| Crystal | Symmetry | Method | Remark | Energy of mixing from Mg2Au3Ag4 and Mg2Au3Hg4 in the C2/m structure [meV/atom] |
|---|---|---|---|---|
| Mg2Au3Ag2Hg2 | Cm | WC | doubtful: it includes the strain energy of another functional's geometry | -63.83 |